Computed values

Compound, Case, Method, Remark, "Mean bond length in cation layer 1 (counted from the surface, mean of both faces) [Å]", "Mean bond length in cation layer 2 (counted from the surface, mean of both faces) [Å]", "Mean bond length in cation layer 3 (counted from the surface, mean of both faces) [Å]", "Mean bond length in cation layer 4 (counted from the surface, mean of both faces) [Å]"
T-phase (P42/nmc) Hf0.5Zr0.5O2 (001) film with 7 layers of metal ions and vacuum on both sides, "indexed on a 3.6 × 3.6 × 5.2 Å cell, Hf and Zr in alternate planes, bare", r2SCAN+rVV10, not checked against measurements, 2.049, 2.112, 2.134, 2.139